DFT results

c-boron nitride, Mn substituting for B, charge -1, spin 5/2, about Td symmetry, nucleus: B with 4 N at 1.50 to 1.59 Å, 2.6 Å from the atom with the most spin, mean of 12 alike; DD-PBE0 on HSE06 geometries; ¹¹B isotropic HFCC 2.25 MHz; ¹¹B anisotropic hyperfine constant b (A∥ = a + 2b) 1.26 MHz; ¹¹B nuclear quadrupole coupling eQV_zz/h -0.58 MHz; local spin population from Voronoi analysis 0.019 electrons